First-principles data

ωB97M-V//ωB97X-D3(BJ) predicts that the gas-phase dissociation Sn(SiMe3)Cl3⁺ → SnCl3 + SiMe3⁺ (remark: not checked against measurements) has an E_diss at 0 K of 0.18 eV.

ωB97M-V//ωB97X-D3(BJ) predicts that the unimolecular decomposition of isolated CH2(SiH3)2⁺ to H and a rearranged SiH3CHSiH3⁺ ion (parent molecule: 1,3-disilapropane) (remark: not checked against measurements) has an E_diss at 0 K of 0.51 eV.

ωB97M-V//ωB97X-D3(BJ) gives the gas-phase dissociation InClI⁻ → InCl + I⁻ (remark: not checked against measurements) an E_diss at 0 K of 1.14 eV.

ωB97M-V//ωB97X-D3(BJ) gives the gas-phase dissociation TiCl3(NSi2H6)⁺ → TiCl3 + NSi2H6⁺ (rearranged) (remark: not checked against measurements; the ion is at best metastable) an E_diss at 0 K of -0.30 eV.

ωB97M-V//ωB97X-D3(BJ) gives the gas-phase reaction PdCl2⁻ → PdCl + Cl⁻ (remark: not checked against measurements) an E_diss at 0 K of 2.72 eV.

ωB97M-V//ωB97X-D3(BJ) gives the gas-phase dissociation SiF4(NH3)⁺ (in loosely held pieces) → SiF4⁺ + NH3 (remark: not checked against measurements; unsure, as CCSD(T) disagrees) an E_diss at 0 K of 5.34 eV.

ωB97M-V//ωB97X-D3(BJ) predicts that the gas-phase dissociation SiF3(StBu)⁻ (in loosely held pieces) → SiF3⁻ + StBu (remark: not checked against measurements) has an E_diss at 0 K of 2.51 eV.

ωB97M-V//ωB97X-D3(BJ) gives the gas-phase dissociation PH(SiH3)⁺ (rearranged) → P(SiH3)⁺ (rearranged) + H (remark: not checked against measurements) an E_diss at 0 K of 3.53 eV.

ωB97M-V//ωB97X-D3(BJ) gives the gas-phase dissociation SiF3(OtBu)⁻ (in loosely held pieces) → SiF2(OtBu)⁻ + F (remark: not checked against measurements) an E_diss at 0 K of 5.12 eV.

ωB97M-V//ωB97X-D3(BJ) gives the Si(CF3)⁻ + H dissociation channel of isolated SiH(CF3)⁻ (remark: not checked against measurements) an E_diss at 0 K of 3.19 eV.

ωB97M-V//ωB97X-D3(BJ) gives the gas-phase dissociation MeOCH2CH2OMe⁺ → CH2OMe⁺ + CH2OMe (parent molecule: 1,2-dimethoxyethane) (remark: not checked against measurements) an E_diss at 0 K of 1.52 eV.

ωB97M-V//ωB97X-D3(BJ) gives the NbO⁻ + O dissociation channel of isolated NbO2⁻ (remark: not checked against measurements; spin-contaminated) an E_diss at 0 K of 6.98 eV.